Calculated properties

| Crystal | Space group | Method | Remark | ΔE relative to I$\bar{4}$m2 [meV atom⁻¹] |
|---|---|---|---|---|
| zinc blende SiGe | - | LDA (VWN) | doubtful: it includes the strain energy of another functional's geometry | -228.4 |
| PbGe | P6$_3$/mmc | DFT-PBE | doubtful: it includes the strain energy of another functional's geometry | 17.40 |
| VTiO$_4$ | Imm2 | r2SCAN+D3(BJ)-ATM | doubtful: it includes the strain energy of another functional's geometry | -14.52 |
| SnGe | P6$_3$mc | GFN1-xTB (tight binding) | - | 149.7 |